Simulation summary

crystal, case, theory, remark, result
amorphous 2:1:2 indium-gallium-zinc oxide, "O atom (bonded to 3 In; 2.78 Å from the defect) at interstitial H (charge -1; as a hydroxyl; nearest metals Zn at 2.4 Å, Ga at 2.5 Å, Ga at 2.6 Å, In at 2.8 Å and Ga at 2.8 Å)", r2SCAN meta-GGA, "not checked against measurements; a learned potential made the glass; the structure isn't a minimum in HSE06; it may ionize in a larger cell; metals trap two of the electrons, and in HSE06 such forms are almost never as stable as charge +1; includes a lasting rearrangement of the glass; without the cell's charged background, about 0.2 eV higher per unit of positive charge; with the core hole its sign may differ", "O 1s binding energy shift without final-state effects, relative to the O average in the defect-free film -0.42 eV; O 1s BE shift (initial state only, same atom, defective minus pristine) 0.15 eV"
gaseous CF3COMe⁻, "doublet, anion of: 1,1,1-trifluoroacetone", ωB97X-D3(BJ), -, shortest carbon–hydrogen bond length 1.094 Å; longest bonded C–H distance 1.105 Å; length of the shortest C-C bond 1.477 Å; bond length r_max(C–C) 1.515 Å; C–O bond length 1.288 Å; shortest carbon–fluorine bond length 1.356 Å
2H-molybdenum disulfide, "H interstitial neighboring a substitutional N impurity at the S site, 2H polytype, at the measured lattice, charge 0, atom: N with 1 H at 1.02 Å and 3 Mo at 2.09 Å, part of the defect", PBEsol ΔSCF on r²SCAN geometries, such values missed their lab check, N 1s core-level binding energy shift relative to substitutional N on the S site in charge state -1 1.65 eV
[Ga(NH2OH)(H2O)5]³⁺ complex in water, "octahedral, singlet, ligand bound by 1 O on N, protonated at amine N; ligand, in any protonation state: hydroxylamine", B3LYP-D4/C-PCM with no outer waters, -, maximum harmonic vibrational wavenumber 3785 cm^-1